First-principles data

PbGeCTe, 2D sheet, biaxial strain ε∥ = -2% / LDA / energy relative to the unstrained cell: 16.26 meV/atom / mean in-plane stress, positive in tension: -5.930 N/m
ordered Sn0.375Ge0.625 (Pm, #6), +4.5% shear, axes [100] and [010] / GFN1-xTB (tight binding) / energy relative to the unstrained cell: 4.076 meV/atom / shear stress: 1.111 GPa
CuIn2Al3O8 (Cm, #8), -1.5% equibiaxial strain in (001), other strain components zero / MACE-MPA-0 (machine-learned potential) / energy relative to the unstrained cell: 5.947 meV/atom / mean in-plane stress, positive in tension: -5.783 GPa
WRuO4 (Cmmm, #65), -3% equibiaxial strain in (010), other strain components zero / PBE (remark: doubtful) / energy relative to the unstrained cell: 46.65 meV/atom
Be3CS (P3m1, #156), biaxial ε∥ = -1.2%, (0001) plane / PET-MAD-S 1.6+D3(BJ) (machine-learned potential) (remark: doubtful: it relaxed to a cell whose proportions differ from the given one's by over 8%) / energy relative to the unstrained cell: 3.806 meV/atom / mean in-plane stress, positive in tension: -4.573 GPa
MgZnSiO4 (I2_12_12_1, #24), +3% shear, axes [010] and [100] / rigid-ion Morse (force field) / energy relative to the unstrained cell: 2.184 meV/atom / shear stress: 2.028 GPa
ordered Al0.75Ga0.25N (Pm-3m, #221), biaxial ε∥ = +1.5%, (001) plane / MACE-MPA-0+D3(BJ) (machine-learned potential) / energy relative to the unstrained cell: 4.780 meV/atom / mean in-plane stress, positive in tension: 5.724 GPa
α-CuInSe2, biaxial ε∥ = +1.5%, (001) plane / PBEsol / energy relative to the unstrained cell: 2.027 meV/atom / mean in-plane stress, positive in tension: 0.903 GPa
CaF2-type NiSi2, -2% axial strain in the [001] direction / GFN1-xTB (tight binding) / energy relative to the unstrained cell: -0.257 meV/atom / uniaxial stress, positive in tension: 0.032 GPa
ordered W0.75Mo0.25O3 (P4, #75), -2% axial strain in the [001] direction / SevenNet-l3i5 (machine-learned potential) / energy relative to the unstrained cell: 3.742 meV/atom / uniaxial stress, positive in tension: -4.534 GPa
Cu2HgSiSe4 (I-4), -2.4% biaxial strain in the (001) plane, other dimensions held / MACE-MPA-0+D3(BJ) (machine-learned potential) / energy relative to the unstrained cell: 12.09 meV/atom / mean in-plane stress, positive in tension: -3.797 GPa
ilmenite-type NaNbO3 (R-3), +2% uniaxial strain along [11-20], other dimensions held / PET-OMat-S (machine-learned potential) / energy relative to the unstrained cell: 2.985 meV/atom / uniaxial stress, positive in tension: 3.519 GPa